DFT results

Formula & Space group & Theory & Result \\
\hline
Nb3Fe8In & P3m1 & r2SCAN meta-GGA & C11 277 GPa; C12 96.3 GPa; C13 84.1 GPa; C33 286 GPa; C44 68.3 GPa; C14 3.8 GPa \\
HgAuUTe3 & Cmcm & r2SCAN+rVV10 & Hg-5d N(EF) per eV per Hg atom 0.007; Au-5d N(EF) per eV per Au atom 0.090; U-6d N(EF) per eV per U atom 0.16; U-5f N(EF) per eV per U atom 0.60; Te-5s N(EF) per eV per Te atom 0.008; Te-5p N(EF) per eV per Te atom 0.20 \\
Ta5Zn & P4/mmm & r2SCAN meta-GGA & interband imaginary permittivity ε″ at 0.5 eV 77; interband imaginary permittivity ε″ at 0.75 eV 57; interband imaginary permittivity ε″ at 1 eV 45; interband imaginary permittivity ε″ at 1.25 eV 30; interband imaginary permittivity ε″ at 1.5 eV 25; interband imaginary permittivity ε″ at 2 eV 20 \\
KGaAsH & P3m1 & r2SCAN meta-GGA & nearest-neighbour Ga–H distance 1.63 Å; nearest-neighbour Ga–As distance 2.48 Å; nearest-neighbour K–H distance 2.57 Å \\
NiMn3O8 & R-3m & r2SCAN+U+rVV10 & site-resolved magnetic moment (Ni) 0.23 μ_B; site-resolved magnetic moment (Mn) 2.68 μ_B \\
VNi5Ga4 & P4/mmm & r2SCAN meta-GGA & vanadium electric field gradient (Vzz) 1.60 ×10²¹ V/m²; vanadium electric field gradient (EFG) asymmetry parameter 0.00; V quadrupolar coupling magnitude 2.02 MHz; highest ν_NQR(V) 0.432 MHz \\
GdCl2 & R3m & r2SCAN+rVV10 & conduction-band effective mass 13.00 m₀ \\
NaHg2InS4 & I-42m & r2SCAN+rVV10 & enthalpy of formation -0.61 eV atom⁻¹ \\